Calculated properties

Task: estimate the DFT-r2SCAN result for a (001) slab of Ge6LaMn6 [Cmmm, no. 65].
Answer: specific surface energy 1.01 J m-2

Task: estimate the DFT-r2SCAN result for the (112) surface of TmVO4 [I41/a].
Answer: specific surface energy 1.08 J m-2

Q: What does DFT-r2SCAN give for the (10-10) surface of WRu3 [P63/mmc]?
A: The specific surface energy is 2.73 J m-2.

Task: estimate the DFT-r2SCAN result for the (01-18) surface of Mg3Fe8Cd [R3m].
Answer: specific surface energy 1.64 J m-2